compound; space group; system; functional; holes' deformation potential [eV]
orthorhombic Y3GaTe6; Cmc21; temperature: 900, bands: hse06, carriers: holes, doping: 19; strained cells' levels (r²SCAN, without spin-orbit coupling); 2.6